Au5Pd5Mg2 [C2/m, no. 12], neutral Pd antisite on the Mg site (PdMg), 36-atom cell, μi = μi(pure element)
functional: r2SCAN+rVV10
energy of formation: 1.6 eV